DFT results

- HfCuSiAs [P4/nmm], (111)-oriented surface: GGA-PBEsol work function Φ 4.39 eV
- Ba4Nb2O9 [P-62m]: r²SCAN V/N 17.3 Å³/atom
- gamma-S3O9, (130)-oriented surface: r²SCAN+rVV10 surface energy γ 0.11 J/m^2
- BaAg2O2 [I4_1/amd]: HSEsol heat of formation -1.17 eV atom⁻¹
- LaPt3Si [P4mm]: anisotropic Eliashberg theory in r²SCAN Tc (anisotropic Eliashberg, r2SCAN) 1.7 K [expt.: superconducting temperature = 0.6 K]
- Nd2Cu2Hg [P4/mbm]: rev-vdW-DF2 crystal density 9.16 g/cc, energy relative to competing phases 20 meV atom⁻¹, total DOS at the Fermi energy 0.83 per eV per atom
- Nb2CH [P3m1]: r²SCAN r2SCAN resistivity of a square wire of width 8 nm at 300 K, including any spin-orbit correction 25.1 μΩ-cm, Drude relaxation time at 300 K (r2SCAN, with any spin-orbit correction) 14.7 fs, phonon-limited resistivity at 77 K from the Ziman formula (r2SCAN, including any spin-orbit correction) 1.03 μΩ-cm, Drude plasma energy at the r2SCAN level, with any correction for the spin-orbit interaction 5.53 eV, (1/ρ)(dρ/dT) of the phonon-limited resistivity at 300 K in r2SCAN with any SOC correction 0.431 % per K, ratio of the resistivity along the least conductive direction to that along the most conductive 1.01
- MgNiGe2O6 [R3]: derived from displacements and Berry phases for the dielectric response (r²SCAN+U) mean infrared-active phonon frequency 389 1/cm